Simulation summary

Q: What does LDA give for the (0001) surface plane of SnCu3 (P63/mmc) (6.4 Å film)?
A: The electron work function is 4.85 eV.

Task: estimate the PBE+D3(BJ) result for a Ge dopant on a B site (Ge_B) in BAlSb2 (R3m) (1 in 7).
Answer: density of states within about 0.4 eV of the Fermi energy 0.132 states/eV per atom

Q: What does PBEsol give for BiSbScFeO6 (R3)?
A: The total magnetic moment per atom is 0.50 μB per atom.

Q: What does PBEsol give for the (111) surface plane of copper(I) oxide (Pn-3m) (7.3 Å film)?
A: The CBM depth below vacuum is 4.26 eV.
When Cu2O (cuprite, Pn-3m) is measured, the electron affinity is 3.1 eV (300 K, approximate value).

Q: What does r2SCAN+rVV10 give for ordered In0.75Ga0.25S (P3m1) (remark: doubtful: it includes the strain energy of another functional's geometry)?
A: The formation enthalpy is -0.73 eV per atom.

Task: estimate the r2SCAN result for the (100) surface of Nb2CN (Imm2) (7.5 Å film).
Answer: density of states within about 0.2 eV of the Fermi energy 0.681 states/eV per atom

Task: estimate the LDA result for a sheet of HgPBr (Cm) (5 layers) (remark: doubtful).
Answer: electron work function 3.66 eV

Task: estimate the SevenNet-l3i5 (machine-learned potential) result for ScLuGd2O6 (P21/c).
Answer: Voigt–Reuss–Hill shear modulus 69.15 GPa, VRH-averaged elastic modulus E 180.2 GPa, maximum zone-centre vibrational frequency of the computational cell 625.8 cm-1, formation energy referenced to the Pnma phases of GdScO3 and GdLuO3 4.469 meV atom⁻¹, Poisson's ratio νH in the Hill approximation 0.303 and isotropic aggregate VP 5.581 km s⁻¹

Task: estimate the r2SCAN result for a neutral Sn-on-Hf antisite in Hf2CSn MAX phase (P63/mmc) (32-atom cell, from the pure elements).
Answer: energy of formation 4.60 eV

Q: What does LDA give for a Br dopant on a S site (Br_S) (3-fold site) in Chevrel-phase SnMo6S8 (1 in 16) (remark: doubtful)?
A: The density of states within about 0.4 eV of the Fermi energy is 0.411 states/eV per atom.

Task: estimate the PBEsol result for a C dopant on a N site (C_N) in Al2NP (P3m1) (1 in 9).
Answer: lattice parameter along the a axis 3.430 Å, c-axis lattice parameter 5.856 Å, mean dopant-site bond length (CN = 4) 2.002 Å and volume change per atom -0.154 %

Q: What does PBE give for the (010) surface plane of VTiSi4 (Amm2) (3.5 Å film)?
A: The electron work function is 4.56 eV.

Task: estimate the r2SCAN result for the (11-20) surface plane of ordered Mg0.25Zn0.75S0.5Se0.5 (P3m1) (10.0 Å film).
Answer: calculated band-gap energy 2.69 eV

Q: What does LDA give for a P dopant on a S site (P_S) (3-fold site) in a sheet of ordered Bi2S1.5Te1.5 (1 in 6) (remark: doubtful: the moment doesn't fit the electron count, so bands are partly filled on this k-mesh)?
A: The calculated largest spacing between adjacent energy levels near the Fermi level is 0.627 eV and the calculated HOMO-LUMO energy gap ΔEHL is 0.000 eV.

Task: estimate the PBE result for GeSiN2O (P21).
Answer: calculated largest spacing between adjacent energy levels near the Fermi level 4.034 eV and calculated HOMO-LUMO energy gap ΔEHL 4.034 eV

Task: estimate the LAK result for Fe substituting for Mo (next to 6 Te) in Mo2SSeTe2 (P3m1) (1 in 8).
Answer: net magnetic moment of the simulation cell (spin only) 2 Bohr magnetons and highest spin magnetic moment among all atomic sites 2.746 Bohr magnetons